{"formula": "AuNi2Pt3", "sg": "P4/mmm, tetragonal", "xc": "DFT (PBEsol)", "mean density of states in a window of roughly ±0.2 eV centred on EF [states/eV per atom]": 1.269, "electron spin polarization in an energy window around EF [%]": -40.39, "largest on-site spin moment [μ_B]": 0.712}
{"formula": "ZnCd4S4Se", "sg": "R3m, rhombohedral", "xc": "PET-OMat-S (machine-learned potential)", "min. optical phonon freq. at Γ (imag. as negative) [1/cm]": 29.43}
{"formula": "Cd3ZnSe3Te", "sg": "Cm", "xc": "DFT (PBEsol)", "hole effective mass (harmonic mean over directions) [m_0]": 0.159, "Voigt–Reuss–Hill shear modulus [GPa]": 16.45, "E_Hill [GPa]": 44.52, "ν_VRH": 0.353, "isotropic aggregate VP [km/s]": 3.568}
{"formula": "Zn4HgO5", "sg": "I4/m", "xc": "OFR2", "mean density of states in a window of roughly ±0.2 eV centred on EF [states/eV per atom]": 0.098}
{"formula": "SnCoFeV", "sg": "F-43m, cubic", "xc": "AM05", "Debye temperature (elastic) [K]": 375.4}
{"formula": "In2AuSbTe2", "sg": "I-4m2, tetragonal", "case": "at the lattice parameters of AgIn2SbTe2", "xc": "DFT (r2SCAN)", "remark": "without LO-TO splitting", "highest Γ-point phonon frequency [1/cm]": 171}
{"formula": "ScGd3O", "sg": "Pm-3m, cubic", "case": "(001) plane strained biaxially by +2.4%, remaining dimensions unchanged", "xc": "PBEsol+SOC", "remark": "not the ground state", "mean density of states in a window of roughly ±0.2 eV centred on EF [states/eV per atom]": 1.185, "largest on-site spin moment [μ_B]": 6.829, "maximum on-site orbital magnetic moment (absolute value) [μ_B]": 0.060}
{"formula": "V", "sg": "Fddd, orthorhombic", "xc": "TM", "mean density of states in a window of roughly ±0.2 eV centred on EF [states/eV per atom]": 1.355, "average vF [10⁵ m/s]": 3.720}
{"formula": "GaAlLaCaSi2", "sg": "C2/m, monoclinic", "xc": "PET-OMAD-S (machine-learned potential)", "volume [Å³ per atom]": 21.8}
{"formula": "ZnNiAuSr", "sg": "R3m, rhombohedral", "xc": "MS2", "mean density of states in a window of roughly ±0.2 eV centred on EF [states/eV per atom]": 0.577, "average vF [10⁵ m/s]": 4.808}
{"formula": "Cu2Zn3Y", "sg": "Cmmm, orthorhombic", "xc": "DFT (PBEsol)", "remark": "without LO-TO splitting", "highest Γ-point phonon frequency [1/cm]": 257}
{"formula": "NbRhCoNi3", "sg": "R3m", "xc": "DFT (r2SCAN)", "remark": "not the ground state", "E_f [eV/atom]": -0.21}